Simulation summary

CoTlB2O6 (R-3) / DD-PBE0 / calculated largest energy gap near the Fermi level 3.521 eV / calculated highest occupied to lowest unoccupied eigenvalue gap 3.521 eV
YScN2 (yttrium scandium nitride) (C2/m) / GW (G0W0 from HSE06) / calculated largest energy gap near the Fermi level 0.962 eV / calculated highest occupied to lowest unoccupied eigenvalue gap 0.962 eV